Calculated properties

crystal	system	functional	remark	bond distance R_O–O [Å]	highest local vibrational mode frequency of the defect (harmonic, frozen host) [cm^-1]	Bader charge averaged over those O atoms [e]
interstitial O2 molecule in a-InGaZnO of composition In:Ga:Zn = 2:1:1	charge -1, as a superoxide ion, with O bonded to In at 2.35 Å, Zn at 2.44 Å, and O bonded to Ga at 2.09 Å, In at 2.41 Å	r2SCAN	a learned potential made the glass	1.328	1150	-0.42